Computed values

We ran r2SCAN+rVV10 on amorphous Se0.74S0.2As0.06 (remark: a learned potential made the glass) and found that its material density is 3.810 g/cm^3, its Young's modulus (Y) is 10.9 GPa, its ⟨CN⟩ is 2.06, its average bond length is 2.313 angstrom and its formation energy per atom (E_form) is 0.0817 eV per atom. When amorphous Ge26As24Se50 is calculated with r2SCAN+D3 (remark: a learned potential made the glass), the formation energy per atom (ΔE_f) is -0.0906 eV per atom.